Simulation summary

Compound; Symmetry; Case; Theory; Voronoi atomic spin population ρ [electrons]; s-projected spin magnetization within the atom's PAW sphere [electrons]; p-projected spin magnetization within the atom's PAW sphere [electrons]; d-orbital spin population in the atom's PAW sphere [electrons]
rutile SnO2; P42/mnm; Ru on Sn's site, charge 0, spin 1, about D2h symmetry, nucleus: Sn with 6 O at 2.05 to 2.10 Å, 3.7 Å from the atom with the most spin, mean of 4 alike; HSE06; 0.003; 0.001; 0.001; 0.002